| Compound | Symmetry | Theory | Calculated electronic band gap [eV] |
|---|---|---|---|
| cubic Fr2NaSbCl6 | No. 225 | HSE06 | 3.88 |
| trigonal Ba3CaRe2O9 | No. 164 | HSE06 | 1.02 |
| Ta3TeI3Br4 | P3m1 | HSE06 | 1.44 |
| monoclinic Na3NpO4(OH)2·2H2O | No. 14 | HSE06 | 3.60 |